| compound | system | theory | remark | result |
|---|---|---|---|---|
| bare Ru(0001) | reaction RuO4 → RuO3* + O* at a full inhibitor layer of methanethiol (bound by MeSH → CH3S* + ½ H2; 6.3 per nm²), 1.57 nm² cell | r2SCAN+rVV10 | not checked against measurements; other bonds change too; the inhibitors move aside, over an unknown barrier | reaction energy before product desorption, relative to the separated reactants -3.64 eV |
| dried amorphous SiO2, with strained, exposed Si and 1.4 free OH per nm² | reaction Si3H8 → SiH(SiH3)2* + H* (opening one of the surface's Si-O bonds), 1.45 nm² cell | HSE06-D3(BJ)//r2SCAN+rVV10 | not checked against measurements; one patch of a glass that a learned potential made; the slab has a lower form | reaction energy before product desorption, relative to the separated reactants -1.96 eV |
| the reaction CHNH2* → CHNH* + H* on Si-terminated TiSi(210) (axes b < c < a) | - | RPBE//rev-vdW-DF2 | not checked against measurements | energy of reaction with all species adsorbed separately 0.38 eV |
| non-crystalline Al2O3 with 7.2 surface OH groups per square nanometer | reaction OH* + AcOH → OAc* + H2O (AcOH = acetic acid), 1.11 nm² surface unit cell | HSE06-D3(BJ)//r2SCAN+rVV10 | not checked against measurements; one patch of a glass that a learned potential made; the slab has a lower form | reaction energy before product desorption, relative to the separated reactants -0.94 eV |
| surface reaction Mo(NH3)(OH)(ads) → Mo(NH2)(OH)(ads) + H(ads) on the Mo/N-terminated (001) plane of β-Mo2N | - | r2SCAN+rVV10//rev-vdW-DF2 | this method puts whole depositions too far uphill; the program warned about an electronic state | energy of reaction with all species adsorbed separately -1.21 eV |
| the reaction (Cp)* → CHCHCHCHCH* on Si-terminated MnP-type RhSi(011) (axes b < a < c) | - | optB88-vdW//rev-vdW-DF2 | not checked against measurements | energy of reaction with all species adsorbed separately 0.52 eV |
| loss of one H atom from adsorbed TiH(NH2)Cl to the N/Ti-terminated TiN(100) surface, leaving Ti(NH2)Cl* and H* | - | rev-vdW-DF2 | this method puts whole depositions too far uphill | energy of reaction with all species adsorbed separately 0.88 eV |
| dissociation of adsorbed RuH2(PF3)4 into adsorbed RuH(PF3)4 and adsorbed H on the Ru/Si-terminated (110) surface of CsCl-type RuSi | - | r2SCAN+rVV10//rev-vdW-DF2 | this method puts whole depositions too far uphill | energy of reaction with all species adsorbed separately -0.18 eV |
| Si(100)-(2×1):H with one H per dimer atom | reaction Si-H* + SiH2I2 → Si-SiH2I* + HI, 1.18 nm² surface unit cell | r2SCAN+rVV10 | not checked against measurements; other bonds change too | reaction energy before product desorption, relative to the separated reactants 0.23 eV; overall energy change of reaction from isolated reactants to isolated products 0.44 eV; E_des of the gaseous product 0.21 eV |
| loss of one F atom from adsorbed AlCl2F to the Al/Ir-terminated IrAl(110) surface, leaving AlCl2* and F* | - | optB88-vdW//rev-vdW-DF2 | this method puts whole depositions too far uphill | energy of reaction with all species adsorbed separately 0.70 eV |
| loss of one H atom from adsorbed Rh(C2H5)Cl2 to the Al/Rh-terminated RhAl(110) surface, leaving Rh(C2H4)Cl2* and H* | - | RPBE//rev-vdW-DF2 | this method puts whole depositions too far uphill | energy of reaction with all species adsorbed separately 0.01 eV |
| model native oxide of W: a-WO3, 4.1 OH nm⁻² | reaction O-[C3H9Si]* + MoCl5 → O-MoCl4* + [C3H9Si]Cl at a full inhibitor layer of (dimethylamino)trimethylsilane (bound by SiMe3(NMe2) + H* → SiC3H9* + C2H7N; 2.7 per nm²), less one molecule per cell,, 1.46 nm² surface unit cell | r2SCAN+rVV10 | not checked against measurements; one patch of a glass that a learned potential made | reaction energy before product desorption, relative to the separated reactants 0.08 eV |
| bare W(110) surface | reaction Ru(tmm)(CO)3 → Ru(tmm)(CO)2* + CO* (Ru(tmm)(CO)3 = tricarbonyl(trimethylenemethane)ruthenium) at a full inhibitor layer of (dimethylamino)trimethylsilane (bound by SiMe3(NMe2) → SiC5H14N* + ½ H2; 2.0 per nm²), 1.48 nm² surface unit cell | r2SCAN+rVV10 | not checked against measurements; the inhibitors move aside, over an unknown barrier | reaction energy before product desorption, relative to the separated reactants -3.66 eV |
| a-AlN | reaction Al-N + HCl → Al-Cl + H-N of one molecule with one Al-N bond, mean from a sample of 3 typical bonds | r2SCAN on r2SCAN+rVV10 geometries | the same calculation in r2SCAN+rVV10 missed its lab check on reaction energies; a learned potential made the glass; the search is unsure in glasses with a metal; at some sites the attacked bond doesn't fully break | ΔE_rxn (vs. free molecule + empty glass, negative = favourable) 2.75 eV |
| fragmentation of adsorbed SiH4 into adsorbed SiH3 and one hydrogen adatom on the Si-terminated (112) face of tetragonal MoSi2 with silicon predeposited at an areal density of 16.9 atoms/nm² | 1.24 nm² surface supercell | r2SCAN+rVV10//rev-vdW-DF2 | not checked against measurements; the surface itself rearranges; the layer rearranges into a lower form than its reference; the layer has a lower arrangement that the search missed | energy of reaction with all species adsorbed separately -1.53 eV |
| N(CH3)2 + O → CH3NCH2 + OH reaction with all species adsorbed on Mo(110) | - | optB88-vdW//rev-vdW-DF2 | not checked against measurements | energy of reaction with all species adsorbed separately 0.42 eV |